Calculated properties

At the r²SCAN+rVV10 with HSE06 band edges level, Na substituting for Cd (Na_Cd) in ordered Mg₀.₇₅Cd₀.₂₅Te in P4̄3m (an ordered alloy, in the growth that favours it most, with chemical potentials relative to the elements of -1.67 eV for Na and -0.94 eV for Cd) (remark: not checked against measurements) shows an E_f(q = +1, E_F = E_VBM) of 1.65 eV, an E_f(q = -1, E_F = E_VBM) of 1.92 eV and a ΔH_f (E_F = E_VBM + E_g/2) of 0.55 eV.

At the r²SCAN with HSE06 band edges level, Cr substituting for Zr (Cr_Zr) in orthorhombic perovskite ZrPbO₃ in Pbam (in the growth that favours it most, with chemical potentials relative to the elements of -3.9 eV for Cr and -8.27 eV for Zr) (remark: not checked against measurements) shows an E_f(q = +2, E_F = E_VBM) of -1.01 eV, an E_f(q = +1, E_F = E_VBM) of -0.14 eV, an E_f(q = 0, E_F = E_VBM) of 0.90 eV, an E_f(q = -1, E_F = E_VBM) of 2.12 eV, an E_f(q = -2, E_F = E_VBM) of 6.07 eV and an E_f(q = -3, E_F = E_VBM) of 9.95 eV.

At the r²SCAN with HSE06 band edges level, Cl in an interstitial position (Clᵢ) in ordered Ga₀.₇₅Al₀.₂₅P in P4̄3m (an ordered alloy, in the growth that favours it most, with chemical potentials relative to the elements of -1.88 eV for Cl) (remark: a lower state may be missing; not checked against measurements) shows an E_f(q = +1, E_F = E_VBM) of 3.26 eV, an E_f(q = -1, E_F = E_VBM) of 6.12 eV and a ΔH_f (E_F = E_VBM + E_g/2) of 4.40 eV.

According to r²SCAN+rVV10 with HSE06 band edges, K in an interstitial position (Kᵢ) in cubic CdTe (in the growth that favours it most, with chemical potentials relative to the elements of -1.55 eV for K) (remark: a lower state may be missing; not checked against measurements) has an E_f(q = +1, E_F = E_VBM) of 0.03 eV and a ΔH_f (E_F = E_VBM + E_g/2) of 0.81 eV.

According to r²SCAN with HSE06 band edges, La on Al's site in InAl3P4 in P-43m (an ordered alloy, in the growth that favours it most, with chemical potentials relative to the elements of -3.45 eV for La and -1.32 eV for Al) (remark: not converged with the cell's size; the defect may not keep this charge in a larger cell; not checked against measurements) has an E_f(q = +2, E_F = E_VBM) of 2.68 eV, an E_f(q = -1, E_F = E_VBM) of 5.13 eV and an E_f(q = -2, E_F = E_VBM) of 8.12 eV.